| crystal | symmetry | theory | heat of formation [eV atom⁻¹] |
|---|---|---|---|
| Bi2Sb2Si2Se3 | P-3m1 | r2SCAN+D4 | -0.18 |